Calculated properties

TASK predicts that ZnInAsSe in R3m has a direction-averaged hole mass mh (harmonic mean) of 0.197 m_0.
GGA-PBEsol predicts that HfMo3C4 in Cmmm has a Debye temperature from elastic constants of 656.4 K.
PET-OMAD-S+D3(BJ) (machine-learned potential) gives tetragonal SiS2 in I-42d (+0.8% biaxial strain in the (110) plane) a strain energy of 0.559 meV per atom and a mean in-plane stress σ∥ (positive = tensile) of 0.549 GPa.
LDA (VWN) predicts that ZrAg2 in No. 139 has a N(E) within ~0.2 eV of EF of 0.572 states/eV per atom and an average electron speed at the Fermi level of 2.493 10⁵ m/s.
HSE gives HfAg2 in No. 191 an elastic stiffness coefficient c13 of 59.63 GPa, an elastic stiffness coefficient c33 of 189.6 GPa, an elastic stiffness coefficient c44 of 28.03 GPa, a Voigt-Reuss-Hill Poisson ratio ν_VRH of 0.328, a polycrystalline P-wave velocity of 3.800 km/s and a polycrystalline transverse sound velocity of 1.921 km/s.
r2SCAN+SOC gives Rb2SnH6 in P-3m1 an electron band mass of 0.40 m_0.
r²SCAN gives IrRh3 in No. 47 an electron-phonon coupling strength λ of 0.422 and a mean free path le of conduction electrons at 300 K of 6.804 nm.
GGA-PBEsol predicts that VRh2Ni in P4/mmm (on the lattice of TiRh2Ni) has a softest optical mode frequency at q = 0 (negative if unstable) of 116.1 cm⁻¹.
r²SCAN gives SrSn2Br5Cl in Cm (remark: without LO-TO splitting) a highest-frequency Γ mode without LO–TO splitting of 173 cm⁻¹.
r²SCAN predicts that Ag3Al in No. 65 has a N(E) within ~0.2 eV of EF of 0.250 states/eV per atom, an average electron speed at the Fermi level of 10.51 10⁵ m/s, a ħω_p (directional average) of 7.837 eV and a product of resistivity and electron mean free path, averaged over directions of 10.22 10⁻¹⁶ Ω m².
LDA predicts that NiSn2 in Fm-3m has an elastic stiffness coefficient c44 of 31.87 GPa, a Voigt-Reuss-Hill Poisson ratio ν_VRH of 0.340, a polycrystalline P-wave velocity of 4.368 km/s, a polycrystalline transverse sound velocity of 2.149 km/s and a Debye temperature from elastic constants of 267.0 K.
HSE gives HfFe2Pd9 in No. 164 (remark: not the ground state) an E_form of -0.58 eV atom⁻¹.
PET-OMat-S (machine-learned potential) predicts that RbLaSnBr6 in No. 149 (-1% equibiaxial strain in (11-20)) has a mean atomic volume of 43.5 Å³/atom.
evGW@r2SCAN predicts that InGaAs2 in Cm has a calculated energy band gap of 0.82 eV. When Ga0.5In0.5As (alloy, F-43m) is measured, the band gap is 0.72 eV (polycrystal, 300 K, direct, n = 5e16 to 2.5e18 cm-3, photoconductivity).
PBE0+SOC predicts that CsCuSe in No. 63 (+2.4% uniaxial strain parallel to [100]) has a calculated minimum direct band gap of 3.383 eV, a strain energy of 1.076 meV per atom and a σ_uniaxial (tensile > 0) of 0.383 GPa.
r²SCAN predicts that Ti6HfSiC4 in No. 187 (using the Ti6AlSiC4 cell parameters) has a N(E) within ~0.4 eV of EF of 0.404 states/eV per atom.